{"compound": "monoclinic AgBiBr4", "space_group": "P2/m", "method": "r2SCAN+rVV10", "K_0 [GPa]": 18}
{"compound": "rhombohedral Ge2Te3", "space_group": "R-3m", "method": "rev-vdW-DF2", "calculated E_gap [eV]": 0.00}
{"compound": "triclinic Pb8Ge7SiF48", "space_group": "P-1", "method": "PBE0", "mass per unit volume [g cm⁻³]": 4.93, "E_compound − E_competing phases [meV/atom]": -1}
{"compound": "ScIn2Sn", "space_group": "P4/mmm", "method": "r²SCAN", "magnetization M [μ_B/atom]": 0.00}